First-principles data

GGA-PBE run on rocksalt titanium nitride (Fm-3m, no. 225), substitutional P impurity at the N site, 1 out of 16 finished: energy of substitution = 3.86 eV
GGA-PBEsol run on ordered Si0.5Sn0.5 (R3m, no. 160), neutral Sn vacancy defect (next to 1 Si and 3 Sn), supercell size: 32 atoms, chemical potential limit: Si-rich (remark: doubtful: it includes the strain energy of another functional's geometry) finished: E_f = 1.64 eV
GGA-PBE run on ZrCuInBi (P4/nmm, no. 129) finished: density of electronic states g(E) within roughly 0.2 eV on either side of the Fermi level = 0.440 states/eV per atom
GGA-PBEsol run on In6PN5(10-10) (P31m, no. 157), 16.4-Å-thick slab finished: surface energy σ = 1.30 J m⁻²